Calculated properties

MgO (magnesium oxide), platinum at the magnesium position (PtMg), charge 0, spin 1, about Oh symmetry, nucleus: Pt with 6 O at 2.23 Å, part of the defect and with the most spin
functional: HSE06 hybrid DFT
remark: transition-metal guests' couplings missed their lab check; much of the isotropic part may be the PAW potential's error; the orbital term is left out, and may be large
¹⁹⁵Pt hyperfine A-tensor eigenvalue closest to zero: -1498 MHz
principal component of A(¹⁹⁵Pt) with the middle absolute value: -1498 MHz
¹⁹⁵Pt hyperfine A-tensor eigenvalue of greatest magnitude: -1498 MHz
core-polarisation contribution to the ¹⁹⁵Pt Fermi-contact hyperfine constant: -1417 MHz